When the (010) surface of Zn3Te2Se in Cc (ending in Zn2TeSe over Zn, from the bulk band edges) is calculated with HSE06, the IP is 5.75 eV.
When the (111) surface of Co2GaAl in P4/mmm (ending in Co2GaAl over Co2GaAl) is calculated with r2SCAN, the workfunction is 4.67 eV.
When the (001) LaAgIn5 surface in P4/mmm, No. 123 (top layer half a plane of Ag, then 2 In) is calculated with r2SCAN, the γ_surf is 0.74 J/m2.
We ran r²SCAN with HSE06 band edges on interstitial O in ZnRh2O4 in Fd-3m (in the growth that favours it most) (remark: further charges may be stable) and found that its formation energy for E_F in the middle of the band gap is 2.80 eV.
We ran DD-RSH-CAM on the point defect Sn_Bi in BiScO3 in C2/c, No. 15 and found that its (+1/-1) charge transition level above the VBM is 2.78 eV and its (+1/-1) charge transition level below the CBM is 1.71 eV.
When the point defect Pr_Mg in Mg2SnSiP4 in I-4, No. 82 (Wyckoff 2c, x = 0, y = 0.5, z = 0.25, in the chemical potential limit that most favors the defect) is calculated with r²SCAN with HSE06 band edges, the E_form at the VBM (q = +1) is 0.49 eV, the E_form at the VBM (q = 0) is 2.59 eV and the E_form at the VBM (q = -1) is 4.69 eV.
When the (110) PtGe2 surface in Pnnm, No. 58 (top layer Ge, then Ge and 2 Pt) is calculated with r2SCAN, the azimuthally averaged tensile surface stress is -0.2 N/m.
We ran r²SCAN with HSE06 band edges on the point defect Va_O in BiZn2VO6 in P-1, No. 2 (atomic position 2i: 0.44, 0.62, 0.19) and found that its (+2/+1) charge transition level above the VBM is 2.70 eV and its (+2/+1) charge transition level below the CBM is 1.34 eV.
We ran r2SCAN on the (100) YMg2Pd surface in Cmcm, No. 63 (top layer YMg2Pd, then YMg2Pd) and found that its workfunction is 3.40 eV.
When the (100) melilite-type Na2LiBe2F7 surface (top layer F, then BeF, from the bulk band edges) is calculated with r2SCAN, the CBM depth below vacuum is 0.84 eV.
When the (100) NiRh2Se4 surface in C2/m, No. 12 (top layer half a plane of Ni, then 2 Se) is calculated with r2SCAN, the local moment on the nickel atoms nearest the surface is 1.06 μB.
We ran r2SCAN on the (100) surface of Cd2UO5 in C2/c (ending in O over Cd, from the bulk band edges) and found that its IP is 6.54 eV.
We ran r2SCAN on the (010) TaO2 surface in Pbca, No. 61 (top layer half a plane of O, then Ta, O, O, Ta, 2 O and Ta) and found that its γ_surf is 1.49 J/m2.
We ran HSE06 on the (110) Ba2BiIrO6 surface in P-1, No. 2 (top layer 2 O, then BiIr, from the bulk band edges) and found that its CBM depth below vacuum is 4.49 eV.
When Si on Al's site in Lu3Al5O12 in Ia-3d (site 24d at 0.38 0 0.25) is calculated with DD-RSH-CAM (remark: further charges may be stable), the (+1/0) charge transition level above the VBM is 7.76 eV, the (+1/0) charge transition level below the CBM is 0.77 eV, the (0/-1) charge transition level above the VBM is 7.95 eV and the (0/-1) charge transition level below the CBM is 0.58 eV.
When V5Al2C3 in R-3m is calculated with r2SCAN, the formation energy per atom is -0.60 eV/atom.
When the (001) surface of NaFe(SO4)F·2H2O in P21/m (ending in O over O and 2 H) is calculated with r²SCAN+U, the azimuthally averaged tensile surface stress is 0.1 N/m.
When the (100) Ba2SeO5 surface in I4mm, No. 107 (top layer 2 O, then Ba2SeO, from the bulk band edges) is calculated with r2SCAN, the IP is 5.95 eV.
We ran r2SCAN on the (001) ZrNb2C2 surface in Immm, No. 71 (top layer Zr, then C) and found that its workfunction is 2.99 eV.
When Zn on Ag's site in AgZn2AlTe4 in I-42m is calculated with HSE06, the (+1/0) charge transition level above the VBM is 2.06 eV and the (+1/0) charge transition level below the CBM is 0.02 eV.
When Mg on Ga's site in SrGa2O4 in P21 (site 2a at 0.29 0.33 0.81) is calculated with HSE06, the (0/-1) charge transition level above the VBM is 1.28 eV and the (0/-1) charge transition level below the CBM is 3.53 eV.
We ran HSE06 on the (001) surface of Cs2TeO4 in Pnma (ending in Cs over 2 O, from the bulk band edges) and found that its IP is 6.67 eV.
When the point defect F_Se in B1 PbSe is calculated with HSE06 (remark: further charges may be stable), the (+1/0) charge transition level above the VBM is 0.72 eV and the (+1/0) charge transition level below the CBM is 0.00 eV.
We ran r2SCAN on the (001) SrMgAu surface in Pnma, No. 62 (top layer Sr, then Au) and found that its azimuthally averaged tensile surface stress is 0.5 N/m.